Relaxed structures from a DFT study of an ordered monolayer of the phosphonic acid C6H7O3P (R-PO(OH)2 → RPO3H* + ½ H2, R = phenyl) on bare Ta(110)

They can include metastable forms, forms that only their symmetry keeps from distorting, and reference structures, such as a clean host or a free molecule. Many lattices were held, and may come from another functional. Learned potentials proposed many of the starting structures, and made any amorphous part.

A slab (12 C, 12 H, 6 O, 2 P and 24 Ta atoms), relaxed in rev-vdW-DF2 with the first 12 atoms held:
56
Lattice="-8.5573 0 0 -0.9508 -5.3786 0 0 0 36" pbc="T T F"
Ta -8.557 -4.034 1
Ta -5.705 -4.034 1
Ta -2.852 -4.034 1
Ta -6.656 -1.345 1
Ta -3.803 -1.345 1
Ta -0.951 -1.345 1
Ta -7.607 -2.689 3.329
Ta -4.754 -2.689 3.329
Ta -1.902 -2.689 3.329
Ta -5.705 0 3.329
Ta -2.852 0 3.329
Ta 0 0 3.329
Ta -2.838 -4.02 5.636
Ta -3.822 -1.361 5.638
Ta -8.552 -4.043 5.659
Ta -5.716 -4.027 5.671
Ta -0.941 -1.353 5.655
Ta -6.656 -1.337 5.651
Ta -2.835 -0.002 7.725
Ta -7.624 -2.694 7.856
Ta -1.931 -2.674 8.047
Ta -8.54 -0.014 8.042
Ta -4.762 -2.682 8.123
Ta -5.678 -0.027 8.08
O -9.298 -5.289 10.231
O -6.718 -5.186 10.205
O -4.595 -2.765 10.221
O -2.035 -2.578 10.234
O -8.006 -3.031 10.449
H -8.953 -2.671 10.503
H -2.279 -5.045 10.78
P -8.013 -4.617 10.769
P -3.301 -3.129 10.953
O -3.161 -4.698 11.126
H -4.352 -0.645 12.041
C -8.058 -4.704 12.558
C -3.364 -2.483 12.622
H -8.448 -1.029 12.625
H -6.736 -3.002 12.802
C -3.91 -1.213 12.864
C -7.878 -0.301 13.21
C -7.341 -3.759 13.31
H -2.398 -4.213 13.488
C -2.798 -3.216 13.676
C -3.86 -0.681 14.153
H -5.216 -5.066 14.34
C -7.935 -0.324 14.604
C -7.403 -3.79 14.703
C -2.763 -2.681 14.963
H -8.554 -1.074 15.102
C -3.29 -1.41 15.201
C -8.176 -4.758 15.35
H -6.839 -3.053 15.282
H -2.325 -3.263 15.779
H -3.26 -0.981 16.206
H -8.224 -4.776 16.442

A slab (12 C, 12 H, 6 O, 2 P and 24 Ta atoms), relaxed in rev-vdW-DF2 with the first 12 atoms held:
56
Lattice="-4.754 5.3786 0 -3.8032 -5.3786 0 0 0 36" pbc="T T F"
Ta -2.852 -4.034 1
Ta -6.656 -1.345 1
Ta -3.803 -1.345 1
Ta -0.951 -1.345 1
Ta -4.754 1.345 1
Ta -1.902 1.345 1
Ta -4.754 -2.689 3.329
Ta -1.902 -2.689 3.329
Ta -5.705 0 3.329
Ta -2.852 0 3.329
Ta 0 0 3.329
Ta -3.803 2.689 3.329
Ta -6.649 -1.342 5.611
Ta -3.791 -1.35 5.643
Ta -1.911 1.343 5.613
Ta -2.872 -4.056 5.665
Ta -4.759 1.359 5.666
Ta -5.688 4.043 5.676
Ta -2.017 -2.672 7.908
Ta -5.678 -0.057 7.916
Ta -3.753 2.78 7.918
Ta -4.767 -2.725 8.031
Ta -2.814 -0.021 8.006
Ta -0.042 -0.023 8.272
O -6.106 1.394 9.417
C -2.396 -1.595 9.998
C -5.267 -1.191 9.964
C -4.272 -0.084 9.978
O -3.952 2.598 10.026
C -3.36 -2.692 10.101
C -2.868 -0.258 10.206
C -4.753 -2.489 10.257
H -1.403 -1.776 10.392
H -6.263 -1 10.367
P -4.887 1.453 10.437
H -2.986 -3.605 10.525
O -4.726 5.259 10.485
H -5.37 -3.209 10.787
H -2.317 0.464 10.8
O -5.367 1.6 11.881
P -4.652 5.188 12.025
H -6.322 0.474 12.292
H -5.297 3.002 12.328
O -6.972 -0.289 12.517
O -5.399 3.979 12.655
C -4.469 -4.211 12.926
H -2.615 0.22 13.001
H -2.649 -3.034 13.083
C -3.704 -3.113 13.347
C -2.018 1.084 13.3
C -4.288 -2.112 14.124
C -2.597 2.094 14.067
H -3.652 2.026 14.341
C -5.634 -2.194 14.482
H -3.679 -1.27 14.461
H -6.091 -1.405 15.081

A slab (12 C, 12 H, 6 O, 2 P and 28 Ta atoms), relaxed in rev-vdW-DF2 with the first 14 atoms held:
60
Lattice="0 8.0679 0 -6.6556 2.6893 0 0 0 36" pbc="T T F"
Ta -1.902 1.345 1
Ta -5.705 4.034 1
Ta -2.852 4.034 1
Ta 0 4.034 1
Ta -3.803 6.723 1
Ta -0.951 6.723 1
Ta -4.754 9.412 1
Ta 0 0 3.329
Ta -3.803 2.689 3.329
Ta -0.951 2.689 3.329
Ta -4.754 5.379 3.329
Ta -1.902 5.379 3.329
Ta -5.705 8.068 3.329
Ta -2.852 8.068 3.329
Ta -1.912 1.342 5.626
Ta -5.715 4.036 5.59
Ta -4.748 9.423 5.641
Ta -2.843 4.008 5.667
Ta 0 4.027 5.672
Ta -3.801 6.728 5.668
Ta -0.948 6.722 5.662
Ta -4.726 5.264 7.833
Ta -5.724 8.133 7.943
Ta -2.758 8.089 7.893
Ta -6.609 2.712 8.011
Ta -1.034 2.67 7.974
Ta -1.886 5.404 8.038
Ta -3.782 2.709 8.28
O -5.118 6.574 9.463
C -2.358 6.993 9.951
C -1.464 8.166 9.989
C -6.146 9.349 10.019
O -0.7 2.838 10.089
C -0.401 5.492 10.062
C -1.834 5.67 10.236
C -0.053 7.979 10.227
O -3.686 2.706 10.324
H -1.891 1.011 10.402
H -3.359 7.156 10.363
P -6.345 6.636 10.458
H -5.16 9.194 10.46
H -6.155 3.373 10.757
H -2.402 5.026 10.902
H -1.6 2.834 11.549
P -3.724 3.095 11.843
O -5.816 6.437 11.896
H -5.188 5.595 12.026
O -4.337 4.441 12.102
O -2.207 3.018 12.318
H -2.804 8.583 12.839
C -4.517 1.847 12.861
H -6.338 2.989 13.128
C -3.813 8.755 13.225
C -5.801 10.14 13.382
C -4.387 7.837 14.102
C -6.375 9.208 14.246
H -3.839 6.932 14.375
H -0.72 6.698 14.648
C -5.668 8.06 14.61
H -6.121 7.333 15.286
